DFT results

orthorhombic La3Cu (Pnma) by PET-OMat-S (machine-learned potential) => bulk modulus 29 GPa
cubic PdAgZnTl (F-43m) by PET-OMat-S (machine-learned potential) => bulk modulus 83 GPa
monoclinic HfSeS4 (P2/m) by r²SCAN+D3(BJ) => bulk modulus 38 GPa
monoclinic PtCoSn (C2/m) by MACE-MPA-0 (machine-learned potential) => bulk modulus 163 GPa
monoclinic HfTaNb2W4 (C2/m) by PET-OMat-S (machine-learned potential) => bulk modulus 213 GPa
Mg6S3SeTe2 (Cm) by PET-OMat-S (machine-learned potential) => bulk modulus 43 GPa
tetragonal YIr2GeP (I4mm) by MACE-MPA-0 (machine-learned potential) => bulk modulus 165 GPa
tetragonal ZrCdMg2 (P4/mmm) by HSE06 hybrid DFT (remark: doubtful: differences from other cells or methods may come from unequal k-meshes, smearings or other settings) => bulk modulus 66 GPa
monoclinic Rb4CdZnSn2 (C2/m) by MACE-MPA-0 (machine-learned potential) => bulk modulus 11 GPa
tetragonal Mn3CoPtNi (P4mm) by SevenNet-l3i5 (machine-learned potential) => bulk modulus 135 GPa
FePd (R-3m) by SevenNet-l3i5 (machine-learned potential) => bulk modulus 186 GPa
tetragonal HfMn2Zn3 (P4/mmm) by DFT (PBEsol) (remark: not the ground state) => bulk modulus 117 GPa
orthorhombic Nb3Ta2W3 (Immm) by PET-MAD-S 1.6 (machine-learned potential) => bulk modulus 154 GPa
tetragonal NbRuCu (I4mm) by r2SCAN meta-GGA => bulk modulus 216 GPa
CsLi2Br3 (P-4m2) by DFT (PBEsol) => bulk modulus 19 GPa
tetragonal Zn3BeN2O (P4/mmm) by r2SCAN meta-GGA => bulk modulus 156 GPa